{"formula": "zinc-blende gallium(III) arsenide", "case": "zinc–hydrogen defect pair (Zn_Ga–H_i), charge state 0, C_3v symmetry", "xc": "PBEsol at r2SCAN's lattice", "bond length H-As (at the defect, 64-site cell, one k-point) [Å]": 1.543}
{"formula": "cubic boron monoarsenide", "case": "arsenic–hydrogen defect pair (As_B–H_i), charge state -1, C_3v symmetry", "xc": "HSE06 at r2SCAN's lattice", "bond length H-As (at the defect, 64-site cell, one k-point) [Å]": 1.593}